{"compound": "Li6Au5Cd", "space_group": "Immm", "method": "r2SCAN meta-GGA", "mean Bader basin volume (Li) [Å³]": 3.2, "mean Bader basin volume (Au) [Å³]": 27.9, "mean Bader basin volume (Cd) [Å³]": 22.9}